subsurface interstitial O under the Al/Ru-terminated RuAl(110) surface, the most weakly bound atom of an adsorbed layer of 5.3 O atoms/nm² (4 per cell), with the others left on the surface, most stable site up to 2.15 Å deep | rev-vdW-DF2 | largest O-induced displacement of a host atom (all O atoms in the cell combined) 0.69 Å | O-induced host strain energy (supercell total for all O atoms) 1.96 eV
transition state for diffusion of O into the Si-terminated C49-TiSi2(021) surface, axes a < c < b, the most weakly bound atom of an adsorbed layer of 9.8 O atoms/nm² (8 per cell), with the others left on the surface, between its most stable site up to 2.37 Å deep and that 2.37 to 4.73 Å deep | rev-vdW-DF2 (remark: the real surface would probably be partly covered by its own adatoms; the layer reconstructs the surface, and other reconstructions may be lower; a whole plane shifted sideways, so it may depend on the slab's size) | largest O-induced displacement of a host atom (all O atoms in the cell combined) 1.02 Å | O-induced host strain energy (supercell total for all O atoms) 5.18 eV